According to PBEsol, orthorhombic LuVPO (space group Pmma) (+1% (100) biaxial strain) has a total magnetic moment per atom of 0.0 μB per atom. At the PBEsol level, Mn3Fe4Co (space group P2/m) (at 10 GPa) shows a total magnetic moment per atom of 1.6 μB per atom. At the r²SCAN+SOC level, tetragonal YNiO2 (space group P4/mmm) (at the lattice parameters of LaNiO2) (remark: doubtful) shows a total magnetic moment per atom of 0.2 μB per atom. At the OFR2 level, tetragonal Co2PtNi (space group P4/mmm) (-2.4% (001) biaxial strain) shows a total magnetic moment per atom of 1.1 μB per atom. At the LDA level, ZrCo2Ga Heusler alloy (-1% (001) biaxial strain) shows a total magnetic moment per atom of 0.2 μB per atom. According to r²SCAN-L, CoAg (space group R-3m) (+1.6% biaxial strain in the (0001) plane, other dimensions held) has a total magnetic moment per atom of 0.9 μB per atom. According to r²SCAN-L, triclinic ReTe2Cl12 (space group P-1) (uniaxial strain ε = -2.4% along [001]) has a total magnetic moment per atom of 0.2 μB per atom. At the SOGGA level, tetragonal Nb2FeNi9 (space group P4/mmm) shows a total magnetic moment per atom of 0.4 μB per atom.